With DFT-PBEsol, we obtain for orthorhombic Al₄Mo₅ReN₁₂ (Amm2, orthorhombic) a bulk modulus B of 281 GPa.

Calculations on inverse spinel MgIn₂O₄ (P4₁22, tetragonal) with DFT-r2SCAN yield a bulk modulus B of 155 GPa.

Calculations on tetragonal Ac₄Pd₂ThTe₈ (I4̄, tetragonal) with r2SCAN+rVV10 yield a bulk modulus B of 53 GPa.

With r2SCAN+rVV10, we obtain for orthorhombic Ba₃SiO (Cmcm, orthorhombic) a bulk modulus B of 36 GPa.

With DFT-r2SCAN, we obtain for CoRhGa2 (Fm-3m) (no spin) a bulk modulus B of 206 GPa.

With r2SCAN+rVV10, we obtain for trigonal CaAu(BF₄)F₆ (P3, trigonal) a bulk modulus B of 9 GPa.

Calculations on Ir6BeZnGa4 (P4mm) with DFT-r2SCAN yield a bulk modulus B of 251 GPa.

With DFT-r2SCAN, we obtain for Mn4MoN5 (R3m) a bulk modulus B of 222 GPa.

With DFT-r2SCAN, we obtain for A15 Mo₃Si a bulk modulus B of 265 GPa.

With DFT-r2SCAN, we obtain for tetragonal Ti₂Bi (I4₁/acd, tetragonal) a bulk modulus B of 66 GPa.

With r2SCAN+rVV10, we obtain for monoclinic K₂Rh₃Te₆ (C2/m, monoclinic) a bulk modulus B of 37 GPa.

Calculations on tetragonal BeAl₂SnP₄ (I4̄, tetragonal) with r2SCAN+rVV10 yield a bulk modulus B of 86 GPa.